First-principles data

| Crystal | System | Theory | Remark | Result |
|---|---|---|---|---|
| unsupported 6-cation-layer HfO2 (001) slab cleaved from the tetragonal P42/nmc phase | ε_∥ = -1.5% (biaxial), both faces clean, (hkl) in the 3.6 × 3.6 × 5.2 Å setting | r²SCAN+rVV10 | not checked against measurements | mean cation–anion bond length in cation layer 1 (numbered from the surface, average of the two faces) 2.031 Å; mean cation–anion bond length in cation layer 2 (numbered from the surface, average of the two faces) 2.092 Å; mean cation–anion bond length in cation layer 3 (numbered from the surface, average of the two faces) 2.111 Å |
| a free-standing (100) film of 7 cation layers cut from antipolar orthorhombic (Pbca) ZrO2 | indexed on a 10.1 × 5.3 × 5.1 Å cell, bare | r²SCAN+rVV10 | not checked against measurements | layer-averaged bond length for cation layer 1 (layer 1 at the face with the higher vacuum level) 2.077 Å; layer-averaged bond length for cation layer 2 (layer 1 at the face with the higher vacuum level) 2.149 Å; layer-averaged bond length for cation layer 3 (layer 1 at the face with the higher vacuum level) 2.127 Å; layer-averaged bond length for cation layer 4 (layer 1 at the face with the higher vacuum level) 2.148 Å; layer-averaged bond length for cation layer 5 (layer 1 at the face with the higher vacuum level) 2.153 Å; layer-averaged bond length for cation layer 6 (layer 1 at the face with the higher vacuum level) 2.146 Å |
| a free-standing (112) film of 6 cation layers cut from anatase (I41/amd) TiO2 | with 1 H2O taken up on each face per 29 Å² cell | r²SCAN+rVV10 | not checked against measurements | mean cation–anion bond length in cation layer 1 (numbered from the surface, average of the two faces) 1.892 Å; mean cation–anion bond length in cation layer 2 (numbered from the surface, average of the two faces) 1.940 Å; mean cation–anion bond length in cation layer 3 (numbered from the surface, average of the two faces) 1.944 Å |
| unsupported 8-cation-layer Hf0.5Zr0.5O2 (100) slab cleaved from the tetragonal P42/nmc phase | indices in the a, b, c = 3.6, 3.6, 5.2 Å setting, Hf/Zr alternating plane by plane, after adsorption of 2 H2O per side per 37 Å² cell | r²SCAN+rVV10 | not checked against measurements | mean cation–anion bond length in cation layer 1 (numbered from the surface, average of the two faces) 2.113 Å; mean cation–anion bond length in cation layer 2 (numbered from the surface, average of the two faces) 2.164 Å; mean cation–anion bond length in cation layer 3 (numbered from the surface, average of the two faces) 2.147 Å; mean cation–anion bond length in cation layer 4 (numbered from the surface, average of the two faces) 2.154 Å |